Simulation summary

r²SCAN gives NbV$_{3}$Cr$_{4}$Al$_{4}$ (P$\bar{3}$m1) a density ρ of 5.31 g/cm^3, an energy above the convex hull of competing phases of 73 meV/atom, an atomisation energy per atom of 4.25 eV/atom and an electronic DOS g(E$_{F}$) of 0.33 per eV per atom. r²SCAN predicts that Pr$_{4}$Mn$_{8}$GeSi$_{3}$C$_{4}$(001) surface (P4mm) has a surface energy γ of 1.14 J/m². r²SCAN+U predicts that Li$_{4}$Zn$_{7}$CoMo$_{8}$Re$_{4}$O$_{48}$ (R3m) has a density ρ of 1.64 g/cm^3 and an energy above the convex hull of competing phases of 124 meV/atom. r²SCAN+U gives CoPdZrO6 (P42nm) an average volume per atom of 10.7 Å³/atom.